With RPBE, we obtain for the (010) surface of AuCuSn8 (space group C222) (11.8 Å film) a surface energy of 0.30 J/m2.
With r2SCAN+rVV10, we obtain for a (11$\bar{2}$0) slab of GaInSb$_{2}$ (space group P3m1, trigonal) (4.5 Å film) an ionization energy of 5.26 eV.
Calculations on a sheet of ScNbS4 (space group P2/m) (3 layers) with LDA yield a density of states within about 0.2 eV of the Fermi level of 0.130 states/eV per atom.
With r2SCAN+rVV10, we obtain for neutral interstitial oxygen in MoTaSe$_{3}$Te (space group P3m1, trigonal) (24-atom cell) (remark: doubtful: the average over energy may be far from the value at the Fermi level itself, and can even change the other way) a density of states within about 0.4 eV of the Fermi level of 0.406 states/eV per atom.
With PBEsol, we obtain for a neutral missing phosphorus atom (next to 1 Ga and 3 In) in GaIn$_{2}$P$_{3}$ (space group P3m1, trigonal) (under +0.5% of biaxial strain in the (0001) plane ({111} on the underlying cubic axes), 24-atom cell, from the pure elements) (remark: doubtful) a formation energy of 2.38 eV.
Calculations on zinc-site manganese in ZnMgO$_{2}$ (space group Pmn2$_{1}$, orthorhombic) (1 in 8) with PBE yield a lattice constant a of 3.306 Å, a lattice constant b of 5.688 Å, a lattice constant c of 5.251 Å, a mean distance from the doped site to its 4 nearest neighbours of 2.053 Å and a change in volume per atom of 0.529 %.
Calculations on GaAlIn6N8 (space group #8) with GFN1-xTB (tight binding) yield a volume of 16.0 Å³/atom.
With LDA, we obtain for Al$_{3}$Ga$_{3}$InP$_{7}$ (space group Cm, monoclinic) (remark: doubtful: it includes the strain energy of another functional's geometry) a formation energy of -0.45 eV/atom.
Calculations on a (111) thin film of Ni (nickel) (about 14 Å thick) with AM05 yield a net magnetic moment of 0.65 μB/atom.
With PBEsol, we obtain for Pd5Pt3Se8 (space group P1) an energy of mixing from PdSe and PtSe in the P42/m structure of -1.905 meV/atom.
With PBE, we obtain for a (100) slab of ZnHg$_{2}$TeS$_{2}$ (space group Imm2, orthorhombic) (4.3 Å film) an ionization energy of 5.54 eV.
With PBE, we obtain for BaSrSnTiO6 (space group Pmm2) a shear modulus (Hill average) of 80.81 GPa, a Young's modulus (Hill average) of 200.1 GPa, a highest zone-centre vibration of the computed cell of 724.8 cm⁻¹, a Poisson's ratio (Hill average) of 0.238, a longitudinal speed of sound in a polycrystal of 6.295 km/s and a transverse speed of sound in a polycrystal of 3.690 km/s.
With SevenNet-l3i5 (machine-learned potential), we obtain for Nb$_{4}$Li$_{3}$NaO$_{12}$ (space group R3, rhombohedral) a transverse speed of sound in a polycrystal of 2.939 km/s and an elastic Debye temperature of 433.7 K.
With HSEsol, we obtain for a (110) thin film of AlScN$_{2}$ (about 8 Å thick ({100} on the underlying cubic axes), with Lu for the outermost Sc) an electron affinity of 1.51 eV.
Calculations on chlorine-site selenium (site 2 of 4) in SbI$_{3}$Cl$_{8}$ (space group P$\bar{1}$, triclinic) (1 in 24) with HSE06@PBE yield a theoretical widest gap near the Fermi level of 1.187 eV, a theoretical gap between filled and empty levels of 1.187 eV, a net spin moment of the cell of 1 μB and a largest spin moment on one atom of 0.304 μB.
With PET-MAD-S 1.6+D3(BJ) (machine-learned potential), we obtain for a sheet of ScCl3 (space group R-3) (1 layer) a cleavage energy of 0.19 J/m2.
Calculations on a (001) slab of PbCl2-type thorium disulfide (space group Pnma, orthorhombic) (12.8 Å film) with r2SCAN+D3(BJ) (remark: doubtful: it includes the strain energy of another functional's geometry) yield a surface energy of 0.89 J/m2.
Calculations on a neutral indium-on-lithium antisite in LiInO (space group P4/mmm, tetragonal) (24-atom cell) with rev-vdW-DF2 yield a density of states within about 0.4 eV of the Fermi level of 0.152 states/eV per atom.
Calculations on a (100) slab of HfZrO$_{4}$ (HZO) (space group Pmmn, orthorhombic) (7.1 Å film) with PBE0@PBE yield an ionization energy of 7.39 eV.
Calculations on the (11-20) surface of AuAlTe2 (space group P3m1) (4.4 Å film) with r2SCAN (remark: doubtful: it includes the strain energy of another functional's geometry) yield a surface energy of 0.00 J/m2.
With PBE, we obtain for a (100) slab of PtTiSi$_{2}$ (space group Pmn2$_{1}$, orthorhombic) (4.0 Å film) (remark: doubtful: it includes the strain energy of another functional's geometry) a surface energy of 1.11 J/m2.
Calculations on a (010) slab of TaTiSi$_{4}$ (space group Amm2, orthorhombic) (5.3 Å film) with PET-OMAD-S (machine-learned potential) yield a surface energy of 2.11 J/m2.
With PBE, we obtain for a (100) slab of VTiO$_{4}$ (space group Cmmm, orthorhombic) (13.0 Å film) a density of states within about 0.2 eV of the Fermi level of 0.271 states/eV per atom, a spin polarisation near the Fermi level of 99.43 % and a largest spin moment on one atom of 0.957 μB.
With PBEsol, we obtain for L21 ZnCo$_{2}$Ge a density of states within about 0.2 eV of the Fermi level of 0.657 states/eV per atom and a mean Fermi velocity of 2.587 10⁵ m/s.